First-principles data

crystal & space group & system & theory & remark & result \\
\hline
C & Fd-3m & O on C's site at the perfect 60° dislocation, Burgers vector 1/2⟨110⟩, line along ⟨110⟩, glide plane (111), core structure: glide set, with a 5/7 ring and its core atoms paired along the line, one defect per 10.1 Å of line & HSE06 on r²SCAN geometries & the same calculation in r2SCAN missed its lab check in Si & binding energy to the dislocation (positive if they attract, Fermi level 0.05 eV above the valence band) 3.72 eV; binding energy to the dislocation (positive if they attract, Fermi level 4.3 eV above the valence band) 5.33 eV \\
a layer of atomic O on the Ni/Si-terminated NiSi(010) surface & - & axes b < a < c, 10.4 O atoms/nm² & BEEF-vdW on rescaled rev-vdW-DF2 geometries & the same calculation in rev-vdW-DF2 missed its lab check on pure metals & mean adsorption energy per O atom (O taken from gaseous H2O minus H2, negative if exothermic) -1.11 eV \\
α-quartz germanium(IV) oxide & P3121 & Ge-site Mg, charge +2, spin 2, about C1 symmetry, nucleus: Ge with 4 O at 1.74 to 1.80 Å, 1.8 Å from the atom with the most spin & r²SCAN on HSE06 geometries & a lower, rearranged state exists; the ground state is unsure; the isotropic part lacks core polarization & isotropic ⁷³Ge hyperfine coupling a 6.57 MHz; axial ⁷³Ge hyperfine coupling b (A∥ = a + 2b) 0.05 MHz \\
AlN (wurtzite), Be content 25% and Hf content 25% of cation sites & - & stress-free, one Al24Be12Hf12N48 SQS, most favourable unconstrained ferroelectric reversal path identified in a cell of 48 f.u. & HSE06 on r²SCAN+rVV10 geometries & not checked against measurements & switching barrier 48.1 meV per formula unit \\
vacant O site near the amorphous Al2O3/monolayer WSe2 interface & - & within amorphous Al2O3 at 4.3 Å from interface 2, bonded neighbors of site: 3 Al, E_F − E_V(monolayer WSe2) = 0, vs. molecular O2 & r²SCAN+rVV10 & one site in one model; includes a wider rearrangement of the stack; the defect moves or rebonds away from this site; not converged with the cell's size; a lower structure may be missing; not checked against measurements & formation energy (charge +2) 2.65 eV \\
a 6-atom Nb cluster on a free monolayer of MoS2, with one top S in 16 missing & - & lowest form found, unreacted with the surface & rev-vdW-DF2 & the same calculation in r2SCAN+rVV10 missed its lab check; rests on an intact structure that is metastable against reacting with the surface; the program warned about an electronic state & binding energy per atom against free atoms (positive if bound) 5.62 eV \\
Ir(EtCp)(CO)2 + OH → Ir(cyclo[C(CHCH3)CHCHCHCH])(CO)2 + H2O (gas-phase abstraction) & - & - & r²SCAN-D4//ωB97X-D3(BJ) & the same calculation in ωB97M-V missed its lab check on transition metals' reaction enthalpies & reaction enthalpy at 298 K -133.5 kJ/mol \\
hydroxylated wurtzite ZnO(0001), with 5.6 bridging OH per nm² & - & ordered monolayer of the aminosilane C14H16F17NSi (O-H* + R-SiMe2(NMe2) → O-SiMe2R* + HNMe2, R = 1H,1H,2H,2H-perfluorodecyl) & r²SCAN+rVV10 on rev-vdW-DF2 geometries & this kind of calculation missed its lab check; the polar slab has an unscreened field & packing density with the lowest energy per molecule (out of 2.22 and 2.77) 2.77 molecules/nm² \\
AlN (aluminium nitride) & - & Ti–S defect pair (Ti_{Al}–S_{N}), charge 0, spin 1, about C3v symmetry, nucleus: N with 3 Al at 1.84 to 1.86 Å and 1 Ti at 2.04 Å, 2.04 Å from the atom with the most spin, mean of 3 alike & PBEsol on HSE06 geometries & - & isotropic ¹⁴N hyperfine coupling a -1.72 MHz; axial ¹⁴N hyperfine coupling b (A∥ = a + 2b) 0.89 MHz; quadrupole coupling eQVzz/h of ¹⁴N -0.71 MHz; net spin on the atom (in its Voronoi cell) 0.043 electrons \\
orthorhombic Hf0.5Zr0.5O2 capacitor with TiN(111) electrodes and an excess of 5.6 oxygen atoms per nm² & - & N atom (bonded to 6 Ti at 2.05 to 2.14 Å; 3.0 Å from the defect's centre; 1.1 Å into the electrode from the electrode's outer plane that the polarization points towards) at C on N's site (1.1 Å into the electrode from the electrode's outer plane that the polarization points towards) in a stack & r2SCAN meta-GGA & one small model of the interface; the oxide has a head-to-head domain wall & Bader charge of N (ground state) -1.86 e \\
Ir(CO)3 + SiH3Cl abstraction channel of the gas-phase IrCl(CO)3 + SiH3 reaction & - & - & ωB97X-D3(BJ) & - & activation entropy at 298 K and 1 bar (from separated reactants, doublet path) -159.0 J/(mol K); zero-point contribution to the activation enthalpy (from separated reactants, doublet path) 8.7 kJ/mol \\
(0001) slab of GaN in the wurtzite structure between the SrO faces of shorted SrNbO3(001) electrodes & - & 8-cation-layer film, SrNbO3 (cubic perovskite) strained to the film lattice, abrupt monodomain model & HSE06 band edges on the r²SCAN+rVV10 line-up & this method missed its lab check; an electrode reconstructed; carriers spilled into the film in r2SCAN+rVV10, so barriers and fields reflect a pinned band edge, not the interface; in GaN, electron barriers came out too high and hole barriers too low & electron barrier (interface that the polarization points away from) 2.61 eV; electron barrier (interface that the polarization points toward) -0.17 eV; hole barrier (interface that the polarization points away from) 0.63 eV; hole barrier (interface that the polarization points toward) 3.41 eV \\